HSE06 on r2SCAN geometries run on amorphous Ga-Zn oxide (Ga:Zn = 2:1), Ga atom (bonded to 4 O; 3.84 Å from the defect) at interstitial H (charge +1; as a hydroxyl; nearest metals Zn at 2.3 Å, Ga at 2.4 Å, Zn at 2.8 Å, Ga at 3.0 Å and Ga at 3.1 Å) (remark: such values missed their lab check; a learned potential made the glass) finished: ⁷¹Ga quadrupolar coupling constant C_Q = -9.3 MHz
r2SCAN run on amorphous InGaO_x (In/Ga = 1/5), Ga atom (bonded to 5 O; 3.42 Å from the defect) at an O vacancy with two H 3.9 and 4.1 Å away (charge 0; as two H on metals; the missing O was bonded to 3 Ga; the metals nearest to the vacant site are Ga at 2.1 Å, Ga at 2.1 Å, Ga at 2.8 Å, Ga at 2.9 Å and Ga at 2.9 Å) (remark: such values missed their lab check; a learned potential made the glass; includes a lasting rearrangement of the glass) finished: ⁷¹Ga quadrupolar coupling constant C_Q = -13.3 MHz, EFG asymmetry parameter η = 0.65
r2SCAN run on a-In–Ga–Zn–O with cation ratio In:Ga:Zn = 1:4:1, Ga atom (with a share of the trapped electrons; neighbours O at 1.86, 1.87 and 2.03 Å; nearest metal Ga at 2.60 Å; 2.44 Å from the defect) at interstitial H (charge -1; as a hydroxyl; nearest metals Ga at 2.4 Å, Ga at 2.4 Å, Ga at 2.5 Å, In at 2.6 Å and Ga at 2.8 Å) (remark: such values missed their lab check; a learned potential made the glass; metals trap two of the electrons, and in HSE06 such forms are almost never as stable as charge +1; includes a lasting rearrangement of the glass) finished: ⁷¹Ga quadrupolar coupling constant C_Q = 27.5 MHz, EFG asymmetry parameter η = 0.52
LAK on r2SCAN geometries run on a-In–Ga–Zn–O with cation ratio In:Ga:Zn = 1:3:2, Ga atom (bonded to 5 O; 2.71 Å from the defect) at interstitial H (charge -1; as a hydroxyl; nearest metals Ga at 2.4 Å, Ga at 2.7 Å, Ga at 2.7 Å, In at 2.7 Å and In at 2.8 Å) (remark: such values missed their lab check; a learned potential made the glass; metals trap two of the electrons, and in HSE06 such forms are almost never as stable as charge +1) finished: ⁷¹Ga quadrupolar coupling constant C_Q = 11.0 MHz
LAK on r2SCAN geometries run on amorphous InGaO_x (In/Ga = 2/1), Ga atom (with a share of the trapped electrons; neighbours O at 1.83, 1.86 and 1.91 Å; nearest metal In at 2.64 Å; 3.37 Å from the defect) at interstitial H (charge -1; as a hydroxyl; nearest metals In at 2.6 Å, In at 2.8 Å, In at 2.8 Å, In at 2.8 Å and Ga at 2.8 Å) (remark: such values missed their lab check; a learned potential made the glass; metals trap two of the electrons, and in HSE06 such forms are almost never as stable as charge +1; includes a lasting rearrangement of the glass; the sign means little, as η is near 1) finished: ⁷¹Ga quadrupolar coupling constant C_Q = 16.3 MHz, EFG asymmetry parameter η = 0.92
HSE06 on r2SCAN geometries run on amorphous InGaO_x (In/Ga = 3/1), Ga atom (bonded to 5 O; 3.39 Å from the defect) at interstitial H (charge -1; as H on metal; nearest metals In at 1.9 Å, In at 2.0 Å, Ga at 2.7 Å, In at 3.2 Å and In at 3.2 Å) (remark: such values missed their lab check; a learned potential made the glass; usually not the lowest form at this charge; includes a lasting rearrangement of the glass) finished: ⁷¹Ga quadrupolar coupling constant C_Q = -17.5 MHz
r2SCAN with semicore states run on amorphous InGaO_x (In/Ga = 1/1), Ga atom (bonded to 4 O at 1.81 to 1.88 Å) (the higher in coupling of 2 such), pristine structure from quench run 7 (remark: such values missed their lab check; a learned potential made the glass) finished: ⁷¹Ga quadrupolar coupling constant C_Q = 20.4 MHz
HSE06 on r2SCAN geometries run on a-In–Ga–Zn–O with cation ratio In:Ga:Zn = 1:3:6, Ga atom (bonded to 5 O; to 4 O without the defect; 3.28 Å from the defect) at an O vacancy (charge 0; the missing O was bonded to 1 Ga and 3 Zn; nearest metals Zn at 1.7 Å, Zn at 1.7 Å, Zn at 1.9 Å, Ga at 2.1 Å and Ga at 3.3 Å) (remark: such values missed their lab check; a learned potential made the glass) finished: ⁷¹Ga quadrupolar coupling constant C_Q = -28.2 MHz
LAK on r2SCAN geometries run on amorphous GaZnO_x (Ga/Zn = 1/1), Ga atom (neighbours O at 1.86, 1.86, 1.88 and 2.04 Å; H at 1.77 Å; nearest metal Ga at 2.79 Å; 1.77 Å from the defect) at an O vacancy holding two H (charge +2; as one H on metal and a hydroxyl; the missing O was bonded to 2 Ga and 1 Zn; nearest metals Ga at 1.7 Å, Ga at 1.9 Å, Zn at 2.3 Å, Zn at 2.7 Å and Ga at 3.4 Å) (remark: such values missed their lab check; a learned potential made the glass) finished: ⁷¹Ga quadrupolar coupling constant C_Q = 13.3 MHz, EFG asymmetry parameter η = 0.84
HSE06 on r2SCAN geometries run on amorphous GaZnO_x (Ga/Zn = 1/5), Ga atom (bonded to 4 O; 3.22 Å from the defect) at an O vacancy holding one H (charge +1; as H on metal; the missing O was bonded to 1 Ga and 3 Zn; nearest metals Ga at 1.8 Å, Zn at 2.0 Å, Zn at 2.5 Å, Zn at 2.7 Å and Ga at 3.2 Å) (remark: such values missed their lab check; a learned potential made the glass) finished: ⁷¹Ga quadrupolar coupling constant C_Q = 26.9 MHz
LAK on r2SCAN geometries run on a-In–Ga–Zn–O with cation ratio In:Ga:Zn = 3:2:1, Ga atom (bonded to 4 O at 1.82 to 1.87 Å), pristine structure from quench run 7 (remark: such values missed their lab check; a learned potential made the glass; the sign means little, as η is near 1) finished: ⁷¹Ga quadrupolar coupling constant C_Q = 11.4 MHz
HSE06 on r2SCAN geometries run on amorphous In-Ga-Zn oxide (In:Ga:Zn = 1:2:1), Ga atom (bonded to 4 O; 3.83 Å from the defect) at an O vacancy holding two H (charge +2; as one H on metal and a hydroxyl; the missing O was bonded to 2 In, 1 Ga and 1 Zn; nearest metals Zn at 2.0 Å, In at 2.2 Å, In at 2.3 Å, Ga at 2.5 Å and In at 3.4 Å) (remark: such values missed their lab check; a learned potential made the glass) finished: ⁷¹Ga quadrupolar coupling constant C_Q = 15.2 MHz
r2SCAN run on amorphous Ga-Zn oxide (Ga:Zn = 1:2), Ga atom (bonded to 4 O; 2.90 Å from the defect) at an O vacancy holding two H (charge +2; as one H on metal and a hydroxyl; the missing O was bonded to 2 Ga and 1 Zn; nearest metals Ga at 1.9 Å, Ga at 1.9 Å, Ga at 2.9 Å, Zn at 3.0 Å and Zn at 3.3 Å) (remark: such values missed their lab check; a learned potential made the glass) finished: ⁷¹Ga quadrupolar coupling constant C_Q = -5.6 MHz, EFG asymmetry parameter η = 0.64
LAK on r2SCAN geometries run on amorphous GaZnO_x (Ga/Zn = 5/1), Ga atom (bonded to 5 O; to 4 O without the defect; 2.63 Å from the defect) at interstitial H (charge +1; as a hydroxyl; nearest metals Ga at 2.4 Å, Zn at 2.6 Å, Ga at 2.6 Å, Zn at 3.1 Å and Ga at 3.1 Å) (remark: such values missed their lab check; a learned potential made the glass; includes a lasting rearrangement of the glass) finished: ⁷¹Ga quadrupolar coupling constant C_Q = 12.1 MHz
LAK on r2SCAN geometries run on amorphous InGaO_x (In/Ga = 1/2), Ga atom (bonded to 4 O at 1.84 to 1.90 Å), pristine structure from quench run 7 (remark: such values missed their lab check; a learned potential made the glass) finished: ⁷¹Ga quadrupolar coupling constant C_Q = -15.3 MHz
HSE06 on r2SCAN geometries run on a-In–Ga–Zn–O with cation ratio In:Ga:Zn = 1:1:4, Ga atom (bonded to 4 O; 3.62 Å from the defect) at an O vacancy (charge 0; the missing O was bonded to 1 In and 3 Zn; nearest metals Zn at 1.5 Å, Zn at 1.6 Å, Zn at 1.6 Å, In at 2.4 Å and Zn at 3.6 Å) (remark: such values missed their lab check; a learned potential made the glass; the sign means little, as η is near 1) finished: ⁷¹Ga quadrupolar coupling constant C_Q = 10.7 MHz
LAK on r2SCAN geometries run on a-In–Ga–Zn–O with cation ratio In:Ga:Zn = 2:1:1, Ga atom (bonded to 4 O; 3.63 Å from the defect) at an O vacancy with one H 2.3 Å away (charge -1; as H on metal; the missing O was bonded to 1 In, 1 Ga and 1 Zn; the metals nearest to the vacant site are Ga at 1.6 Å, In at 1.8 Å, Zn at 2.6 Å, Zn at 2.9 Å and Ga at 3.4 Å) (remark: such values missed their lab check; a learned potential made the glass; metals trap two of the electrons, and in HSE06 such forms are almost never as stable as charge +1) finished: ⁷¹Ga quadrupolar coupling constant C_Q = -10.6 MHz
HSE06 on r2SCAN geometries run on amorphous Ga2O3 (a-Ga2O3), Ga atom (bonded to 4 O; 3.51 Å from the defect) at an O vacancy (charge +2; the missing O was bonded to 4 Ga; nearest metals Ga at 2.0 Å, Ga at 2.1 Å, Ga at 2.5 Å, Ga at 2.7 Å and Ga at 3.1 Å) (remark: such values missed their lab check; a learned potential made the glass) finished: ⁷¹Ga quadrupolar coupling constant C_Q = -16.3 MHz
HSE06 on r2SCAN geometries run on amorphous In-Ga-Zn oxide (In:Ga:Zn = 4:1:1), Ga atom (with a share of the trapped electrons; neighbours O at 1.88, 1.89 and 1.90 Å; nearest metal In at 2.73 Å; 1.61 Å from the defect) at an O vacancy (charge 0; the missing O was bonded to 2 In and 1 Ga; nearest metals Ga at 1.6 Å, In at 1.8 Å, In at 2.5 Å, In at 3.3 Å and In at 3.5 Å) (remark: such values missed their lab check; a learned potential made the glass) finished: ⁷¹Ga quadrupolar coupling constant C_Q = 10.3 MHz, EFG asymmetry parameter η = 0.50
HSE06 on r2SCAN geometries run on a-In–Ga–Zn–O with cation ratio In:Ga:Zn = 2:1:3, Ga atom (bonded to 4 O; 3.68 Å from the defect) at an O vacancy holding two H (charge +2; as one H on metal and a hydroxyl; the missing O was bonded to 2 In and 2 Zn; nearest metals In at 2.1 Å, In at 2.2 Å, Zn at 2.6 Å, Zn at 3.1 Å and Zn at 3.2 Å) (remark: such values missed their lab check; a learned potential made the glass) finished: ⁷¹Ga quadrupolar coupling constant C_Q = -9.8 MHz
HSE06 on r2SCAN geometries run on a-In–Ga–Zn–O with cation ratio In:Ga:Zn = 3:1:1, Ga atom (bonded to 4 O; 2.61 Å from the defect) at interstitial H (charge -1; as a hydroxyl; nearest metals Zn at 2.4 Å, In at 2.6 Å, Ga at 2.6 Å, In at 2.7 Å and In at 2.9 Å) (remark: such values missed their lab check; a learned potential made the glass; metals trap two of the electrons, and in HSE06 such forms are almost never as stable as charge +1; includes a lasting rearrangement of the glass) finished: ⁷¹Ga quadrupolar coupling constant C_Q = -7.5 MHz
HSE06 on r2SCAN geometries run on a-In–Ga–Zn–O with cation ratio In:Ga:Zn = 2:3:1, Ga atom (bonded to 5 O; 3.28 Å from the defect) at an O vacancy (charge 0; the missing O was bonded to 2 In and 1 Ga; nearest metals Ga at 1.5 Å, In at 2.4 Å, In at 2.5 Å, Zn at 2.9 Å and Ga at 2.9 Å) (remark: such values missed their lab check; a learned potential made the glass) finished: ⁷¹Ga quadrupolar coupling constant C_Q = 21.8 MHz
r2SCAN run on low-density amorphous InGaZnO4 (4.75 g/cm³), Ga atom (bonded to 4 O; 3.39 Å from the defect) at an O vacancy holding two H (charge 0; as two H on metals; the missing O was bonded to 1 In and 3 Zn; nearest metals Zn at 1.8 Å, In at 1.9 Å, Zn at 2.0 Å, Zn at 3.2 Å and Zn at 3.2 Å) (remark: such values missed their lab check; a learned potential made the glass; includes a lasting rearrangement of the glass) finished: ⁷¹Ga quadrupolar coupling constant C_Q = 15.1 MHz, EFG asymmetry parameter η = 0.65
r2SCAN run on a-In–Ga–Zn–O with cation ratio In:Ga:Zn = 2:1:2, Ga atom (bonded to 5 O; 3.40 Å from the defect) at interstitial H (charge -1; as H on metal; nearest metals Zn at 1.7 Å, Ga at 2.0 Å, Zn at 2.0 Å, Ga at 3.1 Å and Zn at 3.2 Å) (remark: such values missed their lab check; a learned potential made the glass; usually not the lowest form at this charge) finished: ⁷¹Ga quadrupolar coupling constant C_Q = -18.7 MHz, EFG asymmetry parameter η = 0.74